DFT results

W-site In in amorphous W64B20N16, arithmetic mean over sites by PBEsol on r2SCAN geometries (remark: not checked against measurements; a learned potential made the glass; only 1 site gave a value; sites were chosen for an easy hop of the host's atom) -> binding energy to a neighbouring W vacancy (positive if they attract) 0.89 eV, barrier to hop into a neighbouring W vacancy 0.17 eV, activation energy of the vacancy hop relative to W's own (barrier difference less binding) -1.42 eV